Calculated properties

1. Mo<sub>3</sub>Hf<sub>2</sub>Si (P6<sub>3</sub>/mmc, hexagonal): r²SCAN elastic shear modulus 71 GPa, Young's modulus E 189 GPa